compound, space group, system, method, remark, result
AgHfSc, -, "thin (001)-oriented layer, approximately 12 Å in thickness, {001}-oriented with respect to the parent tetragonal axes", LDA, -, electron work function 3.26 eV
Ta2NbW3, Cmmm, -, GGA-PBEsol, without LO-TO splitting, highest-frequency Γ mode without LO–TO splitting 247 1/cm